First-principles data

monoclinic KPbBP2O8(100) slab (Cc) by r2SCAN → surface energy 0.52 J/m2
trigonal Sc3IrZn2(01-11) slab (P-3m1) by r2SCAN → surface energy 1.55 J/m2
triclinic LiGeTe2(10-1) slab (P-1) by r2SCAN → surface energy 0.24 J/m2
AlAs (aluminum arsenide), (311) face by r2SCAN (remark: may be polar) → surface energy 1.14 J/m2
zinc-blende GaP (F-43m), (331) surface by r2SCAN (remark: may be polar) → surface energy 1.23 J/m2 [observed: GaP (F-43m): surface energy = 1.5 J/m² (single crystal, (110) face, indentation bend fracture)]
cubic Hf4Os3Ir(111) slab (Im-3m) by r2SCAN → surface energy 2.77 J/m2
tetragonal AgCuAl2S4(001) slab (I-42m) by r2SCAN → surface energy 0.62 J/m2
inverse perovskite Sr3PbO(100) slab by r2SCAN → surface energy 0.83 J/m2